Formula; Space group; Functional; Mean atomic volume [Å³ per atom]
Ca2 N4 Nb1 Ti1; P2/m, monoclinic; DFT (r2SCAN); 12
Mg14 Mn1 Y1; Amm2, orthorhombic; DFT (r2SCAN); 23